crystal  case  theory  remark  computed energy gap [eV]
a parallel bilayer of PtS2 on HfS2 in AbC BcA stacking  sites lettered from the bottom, anions in capitals, strained to a common lattice  LDA  not checked against measurements  0.8